DFT results

HSE06 gives a H_i center in alpha-germanium selenide a (1-/1+) thermodynamic transition level above the valence band edge of 0.92 eV and a (1-/1+) thermodynamic transition level below the conduction band edge of 0.44 eV. transition-state theory on ωB97M-V//PBE0-D3(BJ) gives the gas-phase reaction AlH2(SMe) → AlH + MeSH (remark: not checked against measurements; the program warned about an electronic state) a lg(k∞/s⁻¹) at T = 200 °C of -16.5, a lg(k∞/s⁻¹) at T = 300 °C of -11.2 and a lg(k∞/s⁻¹) at T = 400 °C of -7.5. r²SCAN+rVV10//rev-vdW-DF2 predicts that the reaction Ir(acac)3(g) + AlI3(g) + 21/2 H2(g) → IrAl(s) + 15/2 C2H4(g) + 3/2 I2(g) + 6 H2O(g) (acac: acetylacetonate) (remark: this method missed its lab check, putting depositions too far uphill) has a ΔEel for the reaction of 1.24 eV, a reaction free energy ΔG(T = 200 °C, pi = 1 bar for each gas) of -0.81 eV, a reaction free energy ΔG(T = 300 °C, pi = 1 bar for each gas) of -1.48 eV and a reaction free energy ΔG(T = 400 °C, pi = 1 bar for each gas) of -2.11 eV. HSE06 predicts that V_Se–V_Se (adjacent, opposite faces) in free-standing 1T-PtSe2 monolayer (remark: such sites, shapes and spins missed their lab check) has a total spin moment, charge state +2 of 0.0 Bohr magnetons, a total spin moment, charge state +1 of 1 Bohr magnetons and a total spin moment, charge state -1 of 1 Bohr magnetons. RPBE-D3//r²SCAN+rVV10 gives pyridine adsorbed on GaN(0001), with NH2 on three in four of the top Ga atoms and NH3 on the rest (coverage 0.95 per nm², intact) (remark: not checked against measurements; the slab has an unscreened polarization field) an E_slab+ads − E_slab − E_ads,free of -0.47 eV. rev-vdW-DF2 predicts that nitrogen interstitial in the subsurface region of tetragonal MoSi2(112) (Si-terminated) (N coverage of 1.2 atoms/nm², most favorable site 2.15 to 4.3 Å beneath the surface) has a wavenumber ν̃ of the lowest of three localised nitrogen vibrations in a static lattice of 439 cm⁻¹, a vibrational wavenumber of N in the frozen host (intermediate mode of three) of 564 cm⁻¹ and a N vib. freq. (fixed host, max. of 3 modes) of 749 cm⁻¹. r²SCAN ΔSCF on r²SCAN+rVV10 geometries gives an O atom (in CH3O; bonded to C, and to 3 Mo of the surface) of reacted MeOH (split into CH3O (on Mo) and H (on Mo)) on clean Mo(110) surface (adsorbed at a surface density of 0.89 × 10¹⁴ per cm²) (remark: other products may be lower) an O 1s BE (vs. EF, one-point calibration to experiment) of 532.20 eV. ωB97X-D3(BJ) predicts that the transition state for formation of Mo(SiH3)F4 and HF from MoF5 and SiH4 by homogeneous vapor-phase silylation (reaction path with 2S+1 = 2) has a modulus of the imaginary frequency ω‡ of 1007 cm⁻¹, a Mo–H bond length (additional bond between the reactants) of 1.94 Å, a Mayer bond order (MBO) of the additional Mo–H bond linking the reactants of 0.21, a sum of Hirshfeld charges on the atoms of the first reactant of -0.17 e and a net spin population on the first reactant fragment of 1.03. r²SCAN+rVV10 gives anatase TiO2 with 6 Ti replaced by Ge in a supercell of 8 formula units (one SQS realization, zero-stress geometry, s.g. C2/m, axes in the parent anatase setting with a ≤ b) (remark: not checked against measurements) a cell parameter a of 3.712 Å, a lattice parameter b of 3.720 Å, a cell parameter along the c axis of 9.213 Å, a formula-unit volume of 31.80 Å³ and a largest absolute difference between a cell angle and 90° of 0.1 deg. optB88-vdW//r²SCAN+rVV10 predicts that the reaction O-H* + SiCl4 → O-SiCl3* + HCl on a-SiO2 slab with 4.1 surface OH per nm² (slab cell with a surface area of 1.45 nm²) (remark: r2SCAN+rVV10 missed its lab check on barriers; one patch of a glass that a learned potential made; the adsorbed and transition states count from slightly different forms of the surface; the slab has a lower form) has an Ea from the adsorbed state of 1.26 eV. r²SCAN+rVV10 gives InMe3 adsorbed on bare Ir(111) (coverage 0.98 per nm², reacted: split into InCH3 (on Ir) and 2 × CH3 (on Ir), 2 In-C bonds opened) a nonlocal correlation contribution to the adsorption energy (dispersion) of -0.68 eV. r²SCAN+rVV10//rev-vdW-DF2 gives NH2 adsorbed on Ru(0001) precovered with 1.9 chd per nm² (1.59 nm² cell, chd: 1,3-cyclohexadiene) (remark: the same calculation in rev-vdW-DF2 missed its lab check on clean surfaces) a ΔE_form (ref. NH3(g) and H2(g)) of -0.60 eV. r2SCAN gives an O atom (bonded to 1 In, 1 Ga and 1 Zn; 2.78 Å from the defect) at an O vacancy (charge +2; the missing O was bonded to 2 In and 2 Ga; nearest metals Ga at 2.3 Å, In at 2.3 Å, Ga at 2.6 Å, In at 2.6 Å and In at 3.4 Å) in non-crystalline In–Ga–Zn oxide with [In]:[Ga]:[Zn] = 4:2:3 (remark: such values missed their lab check; a learned potential made the glass) a NQCC C_Q for ¹⁷O of 2.64 MHz and an EFG tensor asymmetry of 0.51. transition-state theory on ωB97M-V//r²SCAN+rVV10 predicts that the reaction O-H* + Zr(NMe2)4 → O-Zr(NMe2)3* + HNMe2 (first ligand exchange) on hydroxylated monoclinic ZrO2(-111) with 4.5×10¹⁴ cm⁻² bridging OH groups (lateral cell area of 1.33 nm²) (remark: r2SCAN+rVV10 missed its lab check on barriers; a higher saddle may lie on the way; a lower path may exist) has a common logarithm of the rate constant in s⁻¹ for the adsorbed reactant to cross the barrier at 100 °C of 7.5, a common logarithm of the rate constant in s⁻¹ for the adsorbed reactant to cross the barrier at 200 °C of 8.7, a common logarithm of the rate constant in s⁻¹ for the adsorbed reactant to cross the barrier at 300 °C of 9.5 and a common logarithm of the rate constant in s⁻¹ for the adsorbed reactant to cross the barrier at 400 °C of 10.0. r²SCAN+rVV10 gives a parallel bilayer of PtSe2 on SnS2 sliding from AbC AbC to AbC BcA stacking (sites lettered from the bottom, anions in capitals, strained to a common lattice) (remark: not checked against measurements) an in-plane lattice constant of 3.671 Å, an equibiaxial strain in the SnS2 layer of 0.45 %, an equibiaxial strain in the PtSe2 layer of -0.43 %, a change in the potential step ΔV = V(vacuum above) − V(vacuum below) of 81.5 mV, a switchable vertical polarization in 2D (half the absolute difference in areal dipole density between the two states) of 0.361 pC/m and an interlayer binding energy (in AbC BcA stacking) of 17.52 meV/Å². r²SCAN+rVV10 predicts that the reaction PH3(g) → PH2* + H* (dissociative adsorption; PH2 goes to the Si atom and H to the P atom) at the two atoms of one dimer (bare Si and bare P) on bare Si(001)-2×1 surface (lateral cell area of 2.36 nm²) (remark: the adsorbed state is at another site) has a ΔZPE‡ (transition state minus adsorbed state) of -0.10 eV and a zero-point correction to E_ads before reaction of 0.09 eV. r²SCAN-D4/SMD//B3LYP-D4 with no outer waters and a literature proton hydration energy gives the acid ionization of [Ga(NH2OH)(H2O)5]³⁺ in water to H⁺ and the conjugate base [Ga(NH2OH)(OH)(H2O)4]²⁺ (ligand, in any protonation state: hydroxylamine) (remark: the same calculation in ωB97M-V/SMD missed its lab check; the method's mean absolute error on like measurements is 4.0 log units) a −log₁₀ Ka (T = 25 °C) of -3.5. r²SCAN + T-matrix and Boltzmann transport predicts that Ca on Ga's site in zinc-blende GaAs (F-43m) (charge -1, no free-carrier scattering, 1e20 defects/cm³) (remark: this method missed its lab check on dopants that give free carriers) has a κL (300 K, defect mass perturbation only) of 39.5 W/(m K). r2SCAN predicts that an O atom (bonded to 2 Ga and 1 Zn; 3.48 Å from the defect) at interstitial H (charge -1; as a hydroxyl; nearest metals Zn at 2.3 Å, Zn at 2.4 Å, Ga at 2.5 Å, In at 2.7 Å and In at 3.0 Å) in non-crystalline In–Ga–Zn oxide with [In]:[Ga]:[Zn] = 1:2:1 (remark: not checked against measurements; a learned potential made the glass; metals trap two of the electrons, and in HSE06 such forms are almost never as stable as charge +1; without the cell's charged background, about 0.2 eV higher per unit of positive charge; with the core hole its sign may differ) has an initial-state O 1s binding energy relative to the average for oxygen in the defect-free film of 0.08 eV and a ΔEB(O 1s, initial state) with respect to the same site in the defect-free cell of 0.00 eV. PBE0-D3(BJ)//ωB97X-D3(BJ) gives an intermediate of the gas-phase ligand exchange SnCl2 + Al(CH3)3 → Sn(CH3)Cl + Al(CH3)2Cl (singlet, with both the old and the new bonds) (remark: not checked against measurements) a H − H(separated reactants) at 298 K of -89.8 kJ/mol. r2SCAN gives an O atom (bonded to 1 In and 2 Ga; 1.54 Å from the defect) at interstitial H (charge +1; as a hydroxyl; nearest metals Zn at 2.5 Å, In at 2.5 Å, Ga at 2.5 Å, Zn at 2.6 Å and In at 2.7 Å) in non-crystalline In–Ga–Zn oxide with [In]:[Ga]:[Zn] = 1:3:2 (remark: not checked against measurements; a learned potential made the glass; without the cell's charged background, about 0.2 eV higher per unit of positive charge; with the core hole its sign may differ) an initial-state O 1s binding energy relative to the average for oxygen in the defect-free film of 0.20 eV and a ΔEB(O 1s, initial state) with respect to the same site in the defect-free cell of 0.30 eV. PBEsol predicts that (Mg, H) co-doped anatase TiO2 (1 Mg_Ti + 2 H_i in 8 f.u.) (lowest in energy of the arrangements tried, cell shape and volume relaxed, space group P1, parent anatase cell axes with a ≤ b) (remark: the same calculation in r2SCAN+rVV10 missed its lab check) has an a-axis soft-mode frequency of 104 cm⁻¹, a soft-mode frequency (E ∥ b) of 101 cm⁻¹, a soft-mode frequency (E ∥ c) of 241 cm⁻¹, a relative contribution of the soft mode to the lattice dielectric constant along a of 0.33, a fraction of the b-axis ionic permittivity due to the soft mode of 0.36 and a soft-mode fraction of the ionic dielectric tensor component ε_ion,cc of 0.14. r2SCAN gives an O atom (neighbours Ga at 1.87 Å (which has 4 O), Ga at 1.88 Å (3 O), In at 2.12 Å (5 O); 3.14 Å from the defect) at an O vacancy holding one H (charge 0; as H on metal; the missing O was bonded to 1 Ga and 2 Zn; nearest metals Ga at 1.8 Å, Zn at 1.9 Å, Zn at 2.1 Å, Zn at 2.8 Å and Zn at 3.8 Å) in amorphous InGaZnO4 of low density (5.24 g/cm³) (remark: not checked against measurements; a learned potential made the glass; it may ionize in a larger cell; this form is never the stable one in HSE06) a ¹⁷O isotropic hfcc of -44.1 MHz, a principal ¹⁷O hyperfine coupling constant of smallest magnitude of -39.2 MHz, a ¹⁷O HFC tensor principal value of intermediate magnitude of -39.4 MHz and a largest-magnitude principal value of the ¹⁷O hyperfine tensor of -53.7 MHz. r2SCAN predicts that nickel diffusion by exchange with a vacancy in WSi2 (tungsten disilicide) (I4/mmm, No. 139) (occupying the Si lattice site, associated with a missing Si atom) has a Bader atomic charge of nickel in the transition-state configuration of -0.06 e, a Ni magnetic moment at the saddle point of 0.75 Bohr magnetons, a saddle-point relaxation volume of -1.2 Å³, a closest Ni-Si contact in the saddle-point configuration of 2.42 Å and a closest Ni-W contact in the saddle-point configuration of 2.48 Å. RPBE on rescaled rev-vdW-DF2 geometries predicts that F in place of one Co atom 3.0 Å below the Co/Si-terminated CoSi(100) surface (F relaxes off the site) (remark: the same calculation in rev-vdW-DF2 missed its lab check on pure metals; the clean slab may be magnetic) has an E_sub (F from HF(g) − ½ H2(g), Co to FM bulk Co) of 3.59 eV. rev-vdW-DF2 predicts that C2H4 adsorbed on bare CoSi2(111), ending in a Si-Co-Si trilayer (coverage 0.91 per nm², intact) (remark: not checked against measurements; distant slab atoms move, so it may depend on the cell's size) has an E_slab+ads − E_slab − E_ads,free of -1.05 eV. transition-state theory on r²SCAN+rVV10 gives the reaction WCl5 → WCl4* + Cl* at a full inhibitor layer of acetylacetone (enol) (bound by Hacac → C5H7O2* + ½ H2; 2.7 per nm²) on bare W(110) (1.48 nm² cell, gas at 10 Pa) (remark: not checked against measurements; from a constrained structure, not a true saddle; the adsorbed precursor is ionized, so this holds only at about one per cell; the product can fall back, so it assumes a further step that takes 1 s; the top may be a constrained point on the way into the layer; with estimated vibrations) a log10 of the net turnover frequency in s⁻¹ at 250 °C, neglecting competing reactions of -7.7, a log10 of the net turnover frequency in s⁻¹ at 400 °C, neglecting competing reactions of -9.1 and a log10 of the net turnover frequency in s⁻¹ at 550 °C, neglecting competing reactions of -9.9. PBEsol predicts that a perovskite superlattice with SrTiO3 and CaHfO3 layered parallel to the (110) plane (1 and 1 cation planes in turn, stress-free, space group Ccc2, pseudocubic axes a ≤ b) (remark: not checked against measurements) has a cell parameter a of 3.916 Å, a lattice parameter b of 3.916 Å, a cell parameter along the c axis of 4.032 Å, a formula-unit volume of 61.84 Å³, a ⟨B–X–B⟩ angle (B = octahedral cation, X = bridging anion) of 153.6 deg and a largest absolute difference between a cell angle and 90° of 0.1 deg. one-shot HSE06 on r²SCAN+rVV10 orbitals and geometries predicts that an isolated Al2O3(001) slab of 8 cation layers built from the θ phase (C2/m) (11.8 x 2.9 x 5.6 Å reference cell for hkl, uncovered surfaces) (remark: not checked against measurements) has a surface formation energy (mean of both faces) of 1.90 J m-2, an energy relative to the bulk α (corundum, R-3c) phase of 298.7 meV per cation and an energy of the crystal that it was cut from relative to the bulk α (corundum, R-3c) phase of 45.1 meV per cation. ωB97X-D3(BJ) predicts that gaseous [(MgBr2)2]⁺ (doublet, cation of: magnesium dibromide dimer) has a ZPE of 0.153 eV, a harmonic frequency of the softest vibrational mode of 46 cm⁻¹ and a highest ν_harm of 392 cm⁻¹. LAK on r²SCAN geometries gives an In atom (neighbours O at 2.04, 2.11, 2.18, 2.28 and 2.39 Å; H at 1.95 Å; nearest metal Ga at 2.95 Å; 1.95 Å from the defect) at interstitial H (charge 0; as H on metal; nearest metals In at 1.9 Å, Ga at 2.3 Å, In at 2.5 Å, Ga at 2.9 Å and In at 3.1 Å) in In-Ga-O in the amorphous phase (In:Ga at. ratio 1:1) (remark: a learned potential made the glass; the structure isn't a minimum in HSE06; this form is never the stable one in HSE06) a s-projected atomic spin population (PAW sphere) of -0.013 electrons, an α minus β p-electron population in the atom's PAW sphere of 0.016 electrons and a net spin of d character in the atom's projector augmented-wave sphere of 0.026 electrons. HSE06 on r²SCAN geometries gives an O vacancy (charge +1; the missing O was bonded to 3 In; nearest metals In at 2.1 Å, In at 2.2 Å, In at 2.3 Å, Ga at 3.0 Å and Ga at 3.4 Å) in non-crystalline In–Ga–Zn oxide with [In]:[Ga]:[Zn] = 3:2:1 (remark: not checked against measurements; a learned potential made the glass; it may ionize in a larger cell; this form is never the stable one in HSE06) an overall ESR hyperfine broadening from In, Ga and H nuclei (standard deviation σ) of 275.8 mT, an overall ESR hyperfine broadening from In, Ga and H nuclei (standard deviation σ, single dominant nucleus excluded) of 40.0 mT and a PR_spin (fraction of cell, ≈170 atoms) of 0.048.